Computed values

r2SCAN+rVV10 run on freestanding HfO2 membrane with (001) faces and 6 cation layers, derived from the polar oIII polymorph (Pca2_1), c as the polar axis, uptake of 2 H2O per surface plus transfer of 1 H⁺ from the positive to the negative surface, cell area 26 Å² (remark: not checked against measurements) finished: effective coordination number in cation layer 1 (counted from the polarization's positive face) = 6.8, effective coordination number in cation layer 2 (counted from the polarization's positive face) = 6.8, effective coordination number in cation layer 3 (counted from the polarization's positive face) = 6.8, effective coordination number in cation layer 4 (counted from the polarization's positive face) = 6.8, effective coordination number in cation layer 5 (counted from the polarization's positive face) = 6.7, effective coordination number in cation layer 6 (counted from the polarization's positive face) = 6.8